Simulation summary

Ca₅Y₂Te₇ (I4/mmm, tetragonal) was studied in r2SCAN+rVV10, where its formation energy equals -1.8 eV/atom. Within r2SCAN+rVV10, In₃BrCl₃ (R3c, rhombohedral) is found to have a formation energy of -0.9 eV/atom. Sb₂Te₃ (antimony tritelluride) (P6₃mc, hexagonal) was studied in r2SCAN+rVV10, where its formation energy equals -0.1 eV/atom. As measured, Sb2Te3 (trigonal, R-3m) has a formation enthalpy of -57 kJ/mol. CoBeB (Cmcm, orthorhombic) was studied in DFT (PBEsol), where its formation energy equals -0.3 eV/atom. B-tantalum(V) oxide (C2/c, monoclinic) was studied in r2SCANh, where its formation energy equals -3.1 eV/atom. When Ta2O5 (β, orthorhombic) is measured, the formation enthalpy is -2047.3 kJ/mol. Within rev-vdW-DF2, CaZr₂O₂N₂ (Cmc2₁, orthorhombic) is found to have a formation energy of -2.6 eV/atom. LaMg₂TaN₄ (P3₁21, trigonal) was studied in DFT (r2SCAN), where its formation energy equals -1.3 eV/atom. TcRu2RhB4 (P-6m2) was studied in DFT (PBEsol), where its formation energy equals -0.3 eV/atom. CsSc₂Te₄ (P2/m, monoclinic) was studied in DFT (r2SCAN), where its formation energy equals -1.3 eV/atom. BiGaO₃ (R3c, rhombohedral) was studied in DFT (PBEsol), where its formation energy equals -1.6 eV/atom. AuInO₂ (R-3m, rhombohedral) was studied in DFT (r2SCAN), where its formation energy equals -1.2 eV/atom. Within DFT (r2SCAN), Cu5Zn4Al (P4/mmm) is found to have a formation energy of -0.1 eV/atom. Within DFT (r2SCAN), B₂PS (P-3m1, trigonal) is found to have a formation energy of -0.4 eV/atom. Ra₂HfO₄ (I4/mmm, tetragonal) was studied in DFT (r2SCAN), where its formation energy equals -3.3 eV/atom. Mn₅Fe₂ (C2/c, monoclinic) was studied in DFT (r2SCAN), where its formation energy equals 0.1 eV/atom. Ti2IrCuGe2 (I-42d) was studied in DFT (r2SCAN), where its formation energy equals -0.6 eV/atom.